Calculated properties

KGdO2 (R-3m) was studied in r2SCAN, where its bulk modulus B_0 equals 84 GPa. Within r2SCAN, the HfRuGa (20-21) surface (P-62m) is found to have a surface energy γ of 2.2 J/m^2.